Simulation summary

substitutional Al on Mo sites at the (114)[1-10] symmetric tilt grain boundary of C11b-MoSi2, solute concentration at the boundary of 1 atom/0.81 nm² by DFT (r2SCAN) (remark: not checked against measurements) -> segregation energy from a substitutional site in bulk MoSi2 (negative if bound) (most stable site) -1.44 eV
Mn replacing Si at the coincidence heterointerface of the tetragonal polymorph of MoSi2, (110) face, and the N-terminated (111) face of TiN, substituting on the most open Si site, one solute atom per 0.71 nm², matched at 4:9 surface cells, rotated by 0.1°, TiN strained by 0.9% and 0.6% by DFT (r2SCAN) (remark: not checked against measurements; an idealized interface, with no sites tried inside the TiN; the solute relaxes over 1 Å off that site) -> segregation energy from a substitutional site in bulk MoSi2 (negative if bound) -1.26 eV
Al substituting for Si at the coincidence interface of tetragonal MoSi2(110) with Si-terminated 3C-SiC(111), substituting on the most open Si site, one solute atom per 0.71 nm², matched at 4:9 surface cells, rotated by 0.1°, SiC strained by -2% and -2.3% by DFT (r2SCAN) (remark: not checked against measurements; an idealized interface, with no sites tried inside the SiC) -> segregation energy from a substitutional site in bulk MoSi2 (negative if bound) 0.03 eV